Q: What does transition-state theory on r²SCAN+rVV10 give for the reaction toluidine → C7H8N* + H* (by N-H scission; toluidine = p-toluidine) on clean tungsten (110) surface (1.13 nm² periodic slab, gas held at 10 Pa) (remark: this method missed its lab check on sticking probabilities; assumes that the H is carried off; with estimated vibrations)?
A: The log10 of the site-normalised net rate (s⁻¹) at 150 °C, parallel reactions not considered is 3.5, the log10 of the site-normalised net rate (s⁻¹) at 250 °C, parallel reactions not considered is 4.3, the log10 of the site-normalised net rate (s⁻¹) at 350 °C, parallel reactions not considered is 4.3 and the log10 of the site-normalised net rate (s⁻¹) at 450 °C, parallel reactions not considered is 4.3.

Task: estimate the PBEsol ΔSCF on r²SCAN+rVV10 geometries result for an Al atom (in C2H6Al; bonded to 2 C, and to 2 O of the surface) of the adsorbed product of the step O-SiMe3* + Al2Me6 → O-Al2Me5* + SiMe4 (earlier: SiMe3(NMe2) binds at O-H and loses NMe2 as HNMe2) on hydroxylated α-Al2O3 (0001) facet with bridge-bonded OH at a surface concentration of 15.3/nm² (surface coverage 0.73 nm⁻²) (remark: its lab check passed, but had no case like this; the product may have lower forms).
Answer: Al 2p3/2 relative binding energy (substrate line set to zero) -0.02 eV

Task: estimate the HSE06 result for oxygen interstitial close to the amorphous SiO2/amorphous InGaZnO4 interface (2.9 Å into the amorphous InGaZnO4 from interface 2, bonded to 2 O + 1 Zn at charge +2, bonded to 1 In + 1 Si + 2 Zn at charge -2) (remark: one site in one model; a metastable level; the glass itself may hold the carrier; its depth differs with its charge; this method missed its lab check).
Answer: trap energy E_T − E_V for the 0/-1 transition, with respect to the a-InGaZnO4 valence band 2.26 eV, E_C − E_t (0/-1, a-InGaZnO4) 0.36 eV, trap energy E_T − E_V for the 0/-1 transition, with respect to the a-SiO2 valence band 3.43 eV and E_C − E_t (0/-1, a-SiO2) 4.04 eV

Q: What does ωB97X-D3(BJ) give for the transition state of the gas-phase oxidative addition Rh(acac) + H2O → RhH(acac)(OH) (singlet path; acac: acetylacetonate)?
A: The magnitude of ν_imag is 1063 cm^-1 and the net Hirshfeld charge on the first reactant moiety is 0.19 e.

Q: What does ωB97X-D3(BJ) give for gaseous TaHCl2⁻ (quartet, anion of: dichlorohydridotantalum) (remark: a ground state's spin is unsure)?
A: The tantalum–hydrogen distance is 1.830 angstrom, the central atom–ligand distance d(Ta–Cl) is 2.400 angstrom, the θ(Cl–Ta–Cl) is 123 deg, the minimum Cl-Ta-H angle is 116 deg and the largest angle subtended at Ta by Cl and H is 117 deg.

Task: estimate the PBEsol result for an As dopant on a Ga site in hexagonal GaN (charge-neutral).
Answer: d(As–N) for the 3 closest N atoms 1.97 angstrom, radial force constant k_r between As and each of its 3 nearest N neighbours 7.5 eV/Å², 4th shortest As–N interatomic distance 2.63 angstrom and As–N stretching force constant for the 4th nearest N atom 0.1 eV/Å²

Task: estimate the r²SCAN+rVV10 result for the reaction O-H* + HfCp(NMe2)3 → O-Hf(C5H5)(NMe2)2* + HNMe2 (first ligand exchange) on α-cristobalite SiO2(101) with 4.9 single silanols per nm² (1.63 nm² cell).
Answer: length of the newly formed Hf-O bond in the product 1.96 angstrom

Task: estimate the binary-encounter-Bethe (BEB) theory on Hartree-Fock orbitals with an ωB97M-V threshold result for gaseous N2F4 (name: tetrafluorohydrazine) (remark: not checked against measurements).
Answer: total electron impact ionisation cross-section at 15 eV 0.101 Å², total electron impact ionisation cross-section at 20 eV 0.514 Å², total electron impact ionisation cross-section at 30 eV 2.29 Å², total electron impact ionisation cross-section at 50 eV 4.72 Å², total electron impact ionisation cross-section at 70 eV 5.90 Å² and total electron impact ionisation cross-section at 100 eV 6.55 Å²

Q: What does harmonic transition-state theory on RPBE//rev-vdW-DF2 give for dissociation of adsorbed SiH2Cl into SiHCl* and H* on Si-terminated Mo3Si(110)?
A: The base-10 logarithm of the forward reaction rate constant in s⁻¹ at 200 °C is 11.6, the base-10 logarithm of the forward reaction rate constant in s⁻¹ at 300 °C is 11.9, the base-10 logarithm of the forward reaction rate constant in s⁻¹ at 400 °C is 12.1 and the log10 of the reverse reaction rate per site in s⁻¹ at unit coverages and 300 °C is 13.1.

Q: What does r2SCAN give for an O atom (bonded to 3 Ga; 3.26 Å from the defect) at an O vacancy holding one H (charge +1; as H on metal; the missing O was bonded to 3 Ga; nearest metals Ga at 1.8 Å, Ga at 1.8 Å, Ga at 2.2 Å, Ga at 3.5 Å and Ga at 3.9 Å) in amorphous In-Ga oxide (In:Ga = 1:5) (remark: such values missed their lab check; a learned potential made the glass)?
A: The ¹⁷O quadrupolar coupling constant C_Q is -4.56 MHz and the EFG asymmetry parameter η is 0.29.

Task: estimate the PBEsol result for the band of the bend of SiH bonded to three Si (2 modes per cell) at the reacting site after the step SiH4(g) → SiH3* + H* (at neighbouring atoms of two dimers in one row (bare Si and bare Ge)) on bare silicon (001) surface with a 2×1 reconstruction (supercell cross-section 2.4 nm²) (remark: the product may have lower forms).
Answer: mean harmonic wavenumber weighted by IR intensity 587 cm^-1

Q: What does LDA give for GaN (wurtzite), In content 8.33% of cation sites ((0001) film, +3% biaxial strain, one Ga44In4N48 SQS) (remark: not checked against measurements)?
A: The lattice parameter a is 3.277 angstrom and the unit-cell parameter c is 5.103 angstrom.

Q: What does RPBE on r²SCAN+rVV10 geometries give for one Pd atom on free-standing monolayer 1H-MoS2 with O in place of both S atoms of one column (remark: the same calculation in r2SCAN+rVV10 missed its lab check)?
A: The penetration transition-state energy vs. free atom is 4.13 eV and the energy of the penetration transition state referenced to the adatom on the pristine sheet is 5.66 eV.

Q: What does HSE06 give for Au adatom on a freestanding 2H-MoTe2 monolayer (remark: such sites, shapes and spins missed their lab check)?
A: The overall spin moment when the charge is +1 is 0.0 Bohr magnetons, the distance from Au to the nearest Te atom, charge state q = +1 is 2.82 angstrom, the Au height above the top atomic layer in charge state +1 is 1.93 angstrom, the atomic charge of Au by Bader partitioning, total charge +1 is 0.02 e, the overall spin moment when the charge is 0 is 1 Bohr magnetons and the distance from Au to the nearest Te atom, charge state q = 0 is 2.93 angstrom.

Q: What does HSE06 give for the complex formed by an O-site vacancy and a H interstitial in monoclinic Ga2O3 (O site type: 3 × Ga at mean 1.91 Å, spin polarization 1 μB at q = +2 and 0 μB at q = +1, metastable minimum used for q = +2) (remark: one charge is never the lowest (negative U); the pair isn't bound at some charges; from an extrapolated curve; such values missed their lab check)?
A: The ΔE_rel at q = +2, initial geometry q = +1 is 1.09 eV and the Huang–Rhys factor on the q = +2 potential energy surface, starting from the q = +1 structure is 26.

Q: What does HSE06 give for interstitial hydrogen in amorphous indium gallium oxide (In:Ga = 1:2) (site-averaged value) (remark: a learned potential made the glass; not checked against measurements; in r2SCAN it would probably ionise first at some sites)?
A: The lowest barrier for a single H hop between metal atoms, charge state -1 is 0.91 eV.